Simulation summary

We ran RPBE on a Cu3CrSe4(111) slab (space group P-43m) (remark: relaxed again to a volume 9% larger than its try's) and found that its energy of oxygen adsorption with the revised Perdew–Burke–Ernzerhof (RPBE) functional is -0.44 eV, its adsorption energy of OH calculated with the RPBE functional is -0.63 eV and its RPBE adsorption energy of O relative to that of OH is 0.19 eV.
When RbSn3 (space group P63/mmc) is calculated with r²SCAN+rVV10, the net magnetization is 0.0 μ_B/atom.